{"formula": "TiNi5", "sg": "Cmmm", "case": "(010) surface, 5.3 Å film", "xc": "r2SCAN meta-GGA", "work function [eV]": 4.51}
{"formula": "Au12Pd3V", "sg": "P4/mmm", "case": "copper-on-palladium substitution (site 2 of 2), substitution level 1/6", "xc": "MACE-MPA-0 (machine-learned potential)", "energy of substitution [eV]": 0.27}